Calculated properties

r2SCAN+SOC gives the (11-20) face of tantalum tungsten carbide (TaWC2) (P-6m2, #187) (4.4 Å thick film) a N(E) within ~0.2 eV of E_F of 0.563 states/eV per atom.
DFT (PBEsol) gives the (11-20) surface of LaHfGe3 (P63/mmc) (6.4 Å film) a N(E) within ~0.2 eV of E_F of 0.547 states/eV per atom.
r2SCAN meta-GGA gives the (100) face of CoPTe (Pmn2_1, #31) (9.0 Å thick film) a N(E) within ~0.2 eV of E_F of 0.481 states/eV per atom.
HSE06 hybrid DFT gives a (100) thin film of Au-Cu-Zn compound AuCu2Zn (approximately 8 Å thick) a N(E) within ~0.2 eV of E_F of 0.241 states/eV per atom.
r2SCAN meta-GGA predicts that the (100) face of strontium calcium niobium oxide (SrCaNb2O6) (I-42m, #121) (11.2 Å thick film) has a N(E) within ~0.2 eV of E_F of 0.368 states/eV per atom.
TM predicts that the (010) face of iridium silicide (Ir2Si) (Pnma, #62) (8.0 Å thick film) has a N(E) within ~0.2 eV of E_F of 0.798 states/eV per atom.
DFT (PBEsol) predicts that a (101) thin film of Ru-Pt-Al compound Ru2PtAl3 (t_film ≈ 11 Å, surface ∥ parent {310}_cubic, outermost Al → Ge) has a N(E) within ~0.2 eV of E_F of 0.591 states/eV per atom.
HSE06 hybrid DFT gives the (100) face of palladium zirconium arsenide (PdZrAs2) (P4/nmm, #129) (13.5 Å thick film) a N(E) within ~0.2 eV of E_F of 0.397 states/eV per atom.
HSE06 hybrid DFT predicts that the (110) face of Sc-V-Ru compound Sc3VRu4 (P4/mmm, #123) (4.4 Å thick film) has a N(E) within ~0.2 eV of E_F of 0.315 states/eV per atom.
mBEEF gives the (10-10) surface of Y3FeAl3Sn2 (P-62m) (18.6 Å film) a N(E) within ~0.2 eV of E_F of 0.422 states/eV per atom.
DFT (PBEsol) gives the (010) face of Nb-W-Al compound NbWAl6 (C2/m, #12) (3.9 Å thick film) a N(E) within ~0.2 eV of E_F of 0.929 states/eV per atom.
HISS+SOC gives the (110) face of Sc-Pd-Au-Zn compound ScPdAuZn (F-43m, #216) (11.3 Å thick film) (remark: doubtful: the k-mesh, or the interpolation on it, may be too coarse) a N(E) within ~0.2 eV of E_F of 0.444 states/eV per atom.
r2SCAN meta-GGA predicts that the (11-20) face of Ti-Ru-Zn compound Ti3Ru4Zn (R-3m, #166) (10.7 Å thick film) has a N(E) within ~0.2 eV of E_F of 0.610 states/eV per atom.
DFT (PBEsol) predicts that the (110) face of Ta-Mo-Ni compound Ta5Mo4Ni (P4/mmm, #123) (6.8 Å thick film) has a N(E) within ~0.2 eV of E_F of 1.046 states/eV per atom.
HSE06 hybrid DFT predicts that the (100) face of Mg-Ni-Sn compound MgNiSn2 (Cmmm, #65) (9.2 Å thick film) (remark: doubtful) has a N(E) within ~0.2 eV of E_F of 0.442 states/eV per atom.
r2SCAN meta-GGA gives the (110) surface of NaBa2RuO6 (Fm-3m) (8.7 Å film) a N(E) within ~0.2 eV of E_F of 0.369 states/eV per atom, a spin polarization ratio near the Fermi energy of 99.57 % and a maximum local spin moment of 0.892 μB.
HSE06 hybrid DFT predicts that the (0001) surface of NiSn3 (P63/m) (5.9 Å film) (remark: doubtful) has a N(E) within ~0.2 eV of E_F of 0.430 states/eV per atom.
v2-sregTM predicts that the (010) surface of HfZr3Nb (P-1) (7.0 Å film) has a N(E) within ~0.2 eV of E_F of 1.301 states/eV per atom.
DFT-LDA gives the (100) surface of LaIr2Ge2 (P4/nmm) (6.4 Å film) a N(E) within ~0.2 eV of E_F of 0.541 states/eV per atom.
r2SCAN meta-GGA gives the (10-10) face of scandium vanadium boride (ScV2B6) (P6/mmm, #191) (13.6 Å thick film) a N(E) within ~0.2 eV of E_F of 0.273 states/eV per atom.
r2SCAN meta-GGA gives the (100) face of chromium nitride (Cr8N) (P4_2/mnm, #136) (4.1 Å thick film) a N(E) within ~0.2 eV of E_F of 0.901 states/eV per atom.
DFT (PBEsol) gives the (11-20) face of Au-Ag-In compound AuAg3In (R3m, #160) (7.4 Å thick film) a N(E) within ~0.2 eV of E_F of 0.274 states/eV per atom.
r2SCAN+rVV10 predicts that the (001) face of Y-Ni-Sn compound YNi4Sn6 (I-42m, #121) (9.3 Å thick film) has a N(E) within ~0.2 eV of E_F of 0.553 states/eV per atom.
WC gives the (0001) surface of Ir2In3 (P-3m1) (5.5 Å film) (remark: doubtful) a N(E) within ~0.2 eV of E_F of 0.749 states/eV per atom.